Computed values

r2SCAN+rVV10 predicts that a Ru atom (in O4Ru; bonded to 4 O, and to N of the surface) of reacted RuO4 (split into O3Ru (on Ga and N) and O (on Ga)) on bare GaN(10-10) (coverage 1.01 per nm²) (remark: other products may be lower) has a minimum Ru–O bond length of 1.67 angstrom, a maximum bond distance r_max(Ru–O) of 2.14 angstrom, an interatomic distance of the Ru-N bond (adsorbate to substrate) of 2.13 angstrom and a height above the topmost non-hydrogen atom of the adsorbate-free surface of 1.8 angstrom.
r2SCAN+rVV10 predicts that a Ru atom (bonded to 4 O) of intact adsorbed RuO4 on pristine aluminum (111) substrate (0.91 nm⁻² coverage) (remark: at best metastable, as a reacted form is lower) has a minimum Ru–O bond length of 1.66 angstrom, a maximum bond distance r_max(Ru–O) of 1.87 angstrom and a height above the topmost non-hydrogen atom of the adsorbate-free surface of 3.0 angstrom.